First-principles data

According to optB88-vdW, Mg on the Sn site (MgSn) in NaCl-type SnSb (1 out of 16) has a density of states within about 0.4 eV of the Fermi level of 0.496 states/eV per atom.